crystal, case, functional, remark, Voronoi cell volume of the C solute [Å3]
C at the coincidence-site interface formed by Ru(0001) and low (α) quartz SiO2(0001) with O termination, "energetically preferred site, 0.82 nm² of interface per solute atom, 13:4 surface cells matched at 13.9°, mismatch strain of -0.9% and -0.9% taken up by SiO2", r2SCAN, "an idealized interface, with no sites tried inside the SiO2", 10.1